crystal; symmetry; case; method; result
Nb2NiMg2O8; C2/c, No. 15; (0 1 0) surface plane; DFT (r2SCAN); surface energy γ 1.2 J/m²
Ga2ZnS4; P-42m, No. 111; -; hybrid DFT (HSE06); computed VBM–CBM gap 3.2 eV
AgYBaTe3; Cmcm, No. 63; -; strained cells' stresses (r2SCAN+rVV10); longitudinal elastic stiffness given to AMSET 68 GPa
Cs2GeSe3; C2/m, No. 12; -; Boltzmann equation in r2SCAN+rVV10; "Wigner coherence term as a fraction of the total lattice thermal conductivity at room temperature (r2SCAN, Boltzmann transport) 24.63 %; lattice thermal conductivity anisotropy ratio κ_max/κ_min at room temperature (BTE, r2SCAN) 2.34; r2SCAN BTE phonon thermal conductivity κph in the direction of poorest heat conduction at room temperature 0.27 W m-1 K-1; mean phonon Γ/ω at room temperature (r2SCAN BTE) 6.46 %; direction-averaged lattice contribution to the thermal conductivity at room temperature from Boltzmann transport theory at the r2SCAN level 0.45 W m-1 K-1"
PrAuCd; P-62m; (20-21) surface; DFT (r2SCAN); surface energy γ 1.0 J/m²
GaCoMn; P3m1, No. 156; -; r2SCAN, Reuss's bound at 300 K; bulk modulus (Reuss bound) at room temperature calculated with r²SCAN 121.5 GPa
BeZnTe2; I-42d, No. 122; -; DFT (r2SCAN); computed Eg^dir 2.45 eV
T′-phase CuPr2O4; -; -; r2SCAN+U; "mass density 6.91 g/cm3; formation energy ΔEcp relative to the most competing phases -20 meV atom⁻¹"
AgCaGe2; Pnma, No. 62; -; DFT (r2SCAN); mean atomic volume 21 A^3/atom
Mo2HfB2; P4/mbm, No. 127; -; the Boltzmann equation for a metal (r2SCAN, scaled by Ziman's formula, with PBEsol's spin-orbit correction); ρph(77 K) from Ziman's formula (r2SCAN, with any SOC correction) 3.11 micro-ohm cm
Mg2Si2AsP3; C2, No. 5; -; DFT (r2SCAN); r2SCAN Boltzmann-transport lattice thermal conductivity κl along the best-conducting direction at room temperature 22.28 W m-1 K-1
Ruddlesden-Popper ZrBa2O4; -; -; r2SCAN, harmonic; "frequency of the lowest-lying optic mode at the Brillouin-zone centre (r²SCAN, imaginary taken as negative) 83 cm-1; maximum Γ-point phonon frequency ω_max (r²SCAN, no non-analytic term correction) 533 cm-1; lowest r2SCAN vibrational frequency among modes that double the unit cell (negative for an imaginary mode) 46 cm-1; softest unstable phonon frequency calculated with the r2SCAN functional (negative, or 0 if there is none) 0 cm-1; maximum phonon frequency (r2SCAN) 777 cm-1; avg. phonon freq. (DFT, r2SCAN) 252 cm-1"
CrVAs2; Pmc2_1, No. 26; -; DFT (r2SCAN); bulk modulus 95 GPa
ZnTiN2; Pna21; -; DFT (r2SCAN); computed Eg^dir 3.06 eV
imiterite (HgAg2S2); -; -; Boltzmann equation in r2SCAN+rVV10; "Wigner coherence term as a fraction of the total lattice thermal conductivity at room temperature (r2SCAN, Boltzmann transport) 29.92 %; lattice thermal conductivity anisotropy ratio κ_max/κ_min at room temperature (BTE, r2SCAN) 1.26; r2SCAN BTE phonon thermal conductivity κph in the direction of poorest heat conduction at room temperature 0.43 W m-1 K-1; mean phonon Γ/ω at room temperature (r2SCAN BTE) 7.89 %; direction-averaged lattice contribution to the thermal conductivity at room temperature from Boltzmann transport theory at the r2SCAN level 0.50 W m-1 K-1"
laurionite-type SrOHI; -; -; DFT (r2SCAN); "electron DOS mass 0.32 m_0; DOS effective mass md* for holes 2.95 m_0; minimum interband spacing to the next-higher band over near-edge electron states 0.36 eV; minimum directional electron effective mass 0.28 m_0; effective electron mass mn* in the direction of largest mass 0.37 m_0; abs(Ec↑ − Ec↓) 0.00 eV"
Ga5As3S3; Pmm2, No. 25; -; DFT (r2SCAN); clamped-ion permittivity ε∞ computed with the r2SCAN functional 7.90
Bi2ZnTi4; I4/mcm, No. 140; (4 1 1) surface plane; DFT (r2SCAN); surface energy γ 1.2 J/m²
Bi5PbCa8; I-4, No. 82; -; Meep, on r2SCAN+rVV10 with the gap of HSE06; "dense L/S contrast of the mask 93.4 %; mask's best-focus shift between two pitches 13.3 nm"
AlSc3; P6_3/mmc, No. 194; -; r2SCAN, from the optical spectrum; plasma frequency of the conduction electrons 2.77 eV
alpha-Ta5Si3; I4/mcm, No. 140; -; the Boltzmann equation for a metal (r2SCAN, scaled by Ziman's formula, with PBEsol's spin-orbit correction); ρph(77 K) from Ziman's formula (r2SCAN, with any SOC correction) 4.73 micro-ohm cm
CeCrB2O6; R-3, No. 148; -; hybrid DFT (HSE06); "HSE06 frequency of the strongest IR mode 1243 cm-1; maximum IR mode intensity calculated with HSE06 5913 km/mol per formula unit; summed intensity of all IR-active modes per unit volume with the HSE06 hybrid functional 87.73 km/mol per Å³; HSE06 IR intensity ratio I_max/ΣI 62 %; highest Γ-point phonon frequency without LO–TO splitting (HSE06) 1270 cm-1"
Ta2NiBa3O9; P-3m1, No. 164; -; DFT (r2SCAN); "largest site-resolved magnetic moment 1.69 μB; magnetisation μ0M 0.00 T; ferromagnetic stabilization energy relative to the lowest competing magnetic order -1 meV per magnetic atom"
Bi2MnTi4; I4/mcm, No. 140; -; r2SCAN+rVV10; bulk modulus 86 GPa